Simulation summary

## F_O defect in melt-quenched amorphous InGaZnO$_4$ (quench rate: 3 K/ps), where the removed O had bonds to Zn (2.02 and 2.10 Å) and In (2.07 and 2.12 Å)
HSE results
remark: a learned potential made the glass; not checked against measurements; one site in one model; one of its charges may have a lower form; the ion has left its site, so it's more like an interstitial near a neutral vacancy; includes a lasting rearrangement of the glass
transition level below conduction band (+1/-1): -0.80 eV